Computed values

Formula, Symmetry, System, Theory, Remark, Relaxed work of separation (both faces together) [J/m²]
Cu (copper), "Fm-3m, #225", "(111) cleavage through a layer of substitutional Zr on Cu sites, Zr areal density 4.52 nm⁻², i.e. 1 per 4 in-plane primitive cells, uncharged cell, interlayer spacing 2.06 Å at the cut", DFT-r2SCAN, not checked against measurements, 2.47